DFT results

HSE06@PBE predicts that rhombohedral perovskite KNbO3 (-1.5% isotropic strain within the (0001) plane) has a calculated bandgap of 3.9 eV.
MACE-MPA-0 (machine-learned potential) predicts that MAX-phase Ti2CGe (-1.5% [0001] uniaxial strain) has a volume per atom of 13 Å³ per atom.